DFT results

## interstitial N at the Σ11 (113)[1-10] symmetric tilt grain boundary in fluorite NiSi2, one solute atom per 0.72 nm²
PBEsol results
remark: not checked against measurements
effect of solute on work of separation, per solute atom, Rice-Wang (positive = cohesion-enhancing, negative = embrittling), ground-state solute site on either fracture surface: -0.62 eV